{"formula": "sapphire (Al2O3)", "case": "H interstitial adjacent to Ca on the Al site, charge -1, spin 1/2, about C1 symmetry, nucleus: O with 4 Al at 1.86 to 2.01 Å and 1 H at 2.01 Å, 2.01 Å from the atom with the most spin", "xc": "DD-PBE0 on HSE06 geometries", "remark": "this charge is never the stable one", "¹⁷O isotropic hyperfine coupling constant [MHz]": -43.9, "¹⁷O anisotropic HFCC A_aniso (A∥ = A_iso + 2A_aniso) [MHz]": -9.94, "nuclear quadrupole coupling constant of ¹⁷O [MHz]": 2.14, "spin-up minus spin-down electron count in the atom's Voronoi cell [electrons]": 0.054}
{"formula": "baddeleyite-type HfO2", "case": "S on the O site adjacent to La on the Hf site, charge 0, spin 1/2, on the O site with 3 Hf at a mean 2.08 Å, about C1 symmetry, nucleus: O with 3 Hf at 2.09 to 2.23 Å and 1 La at 2.42 Å, 3.01 Å from the atom with the most spin", "xc": "DD-PBE0 on HSE06 geometries", "remark": "this charge is never the stable one", "¹⁷O isotropic hyperfine coupling constant [MHz]": -6.61, "¹⁷O anisotropic HFCC A_aniso (A∥ = A_iso + 2A_aniso) [MHz]": -3.78, "nuclear quadrupole coupling constant of ¹⁷O [MHz]": 0.86, "spin-up minus spin-down electron count in the atom's Voronoi cell [electrons]": 0.026}
{"formula": "monoclinic ZrO2", "sg": "P21/c", "case": "Fe on the Zr site, charge -2, spin 2, about C1 symmetry, nucleus: O with 3 Zr at 2.09 to 2.21 Å and 1 Fe at 2.29 Å, 2.29 Å from the atom with the most spin", "xc": "r2SCAN on HSE06 geometries", "remark": "in a test radical the isotropic part was over 25% off the all-electron value", "¹⁷O isotropic hyperfine coupling constant [MHz]": -7.69, "¹⁷O anisotropic HFCC A_aniso (A∥ = A_iso + 2A_aniso) [MHz]": -1.86}